Q: What does r2SCAN+rVV10 give for the point defect Fe$_{\mathrm{Ga}}$ (site 1 of 3) in Ga$_{7}$AlAs$_{8}$ (Fmm2, No. 42) (sublattice concentration 1/21)?
A: The cell spin magnetic moment is 5 μB and the maximum site-projected spin moment is 3.581 μB.

Q: What does r2SCAN+rVV10 give for the point defect P$_{\mathrm{Te}}$ (5-fold site) in Na$_{2}$PtTe$_{2}$ (Cmc2$_{1}$, No. 36) (sublattice concentration 1/12)?
A: The cell spin magnetic moment is 1 μB and the maximum site-projected spin moment is 0.286 μB.

Task: estimate the BEEF-vdW result for Mo substituting for Nb in LiSc2NbO6 (R3) (1 in 4).
Answer: cell spin magnetic moment 0.998 μB

Q: What does PBEsol give for a neutral Y vacancy in Y3AlO6 (R-3) (40-atom cell)?
A: The cell spin magnetic moment is 3 μB and the maximum site-projected spin moment is 0.458 μB.

Task: estimate the PBEsol+U result for the neutral point defect Li$_{\mathrm{i}}$ in AmCl$_{3}$ (P6$_{3}$/m, No. 176) (24 atoms per supercell).
Answer: cell spin magnetic moment 37 μB and maximum site-projected spin moment 5.903 μB

Task: estimate the rVV10 result for Nb$_{2}$Sb$_{12}$Te$_{21}$ (R$\bar{3}$, No. 148) (well-separated dopants).
Answer: cell spin magnetic moment 4 μB, maximum site-projected spin moment 1.349 μB and energy of the pair relative to the two isolated defects -0.109 eV

Q: What does r2SCAN give for Te substituting for I in NaH4O2I (P-1) (1 in 6)?
A: The cell spin magnetic moment is 1 μB and the maximum site-projected spin moment is 0.423 μB.

Task: estimate the HLE17 result for a neutral Ga vacancy in RbGaP (C2/m) (36-atom cell) (remark: doubtful).
Answer: cell spin magnetic moment 0.496 μB and maximum site-projected spin moment 0.113 μB

Task: estimate the r2SCAN+rVV10 result for Cr substituting for V (site 1 of 2) in Cs2NaVF6 (R-3m) (1 in 4).
Answer: cell spin magnetic moment 9 μB and maximum site-projected spin moment 2.553 μB

Q: What does LDA give for N substituting for O (site 2 of 8) in Na3HS2O8 (P21/c) (1 in 32)?
A: The cell spin magnetic moment is 1 μB and the maximum site-projected spin moment is 0.222 μB.

Task: estimate the r2SCAN+rVV10 result for the point defect Ni$_{\mathrm{In}}$ in a sheet of InGaTe$_{2}$ (sublattice concentration 1/9) (remark: doubtful: the moment doesn't fit the electron count, so bands are partly filled on this k-mesh).
Answer: cell spin magnetic moment 1.5 μB and maximum site-projected spin moment 0.870 μB

Task: estimate the r2SCAN+D3(BJ)-ATM result for the neutral point defect H$_{\mathrm{i}}$ in RbLiSnF$_{6}$ (P312, No. 149) (27 atoms per supercell).
Answer: cell spin magnetic moment 1 μB and maximum site-projected spin moment 0.158 μB